Simulation summary

Calculations on dibromodichlorosilane [C2/c, No. 15] with DD-RSH-CAM with spin-orbit coupling yield a calculated DD-RSH-CAM minimum direct gap minus fundamental gap of 0.11 eV.
With DD-RSH-CAM with spin-orbit coupling, we obtain for Y4Zr3O12 [P-1] a calculated DD-RSH-CAM minimum direct gap minus fundamental gap of 0.10 eV.
Calculations on wurtz-stannite Ag<sub>2</sub>CdGeS<sub>4</sub> with DD-RSH-CAM with spin-orbit coupling yield a calculated DD-RSH-CAM minimum direct gap minus fundamental gap of 0.00 eV.
With DD-RSH-CAM with spin-orbit coupling, we obtain for Y2Zr8O19 [P-4m2] a calculated DD-RSH-CAM minimum direct gap minus fundamental gap of 0.12 eV.